Computed values

- Al₂Cu₄HfCa [P6̄m2, No. 187], W replacing Hf, substitution level 1/4: AM05 density of states within about 0.4 eV of the Fermi level 0.416 states/eV per atom